Computed values

Crystal	Space group	Theory	Mean intraband plasma frequency at the r2SCAN level [eV]
SrOsSi	P4/nmm, no. 129	r2SCAN, from the Fermi surface	2.05
SnTe2	P-3m1, no. 164	r2SCAN, from the Fermi surface	6.53